CoMgO2 (No. 156) | revPBE (remark: not the ground state; doubtful: it includes the strain energy of another functional's geometry) | enthalpy of formation -1.49 eV atom⁻¹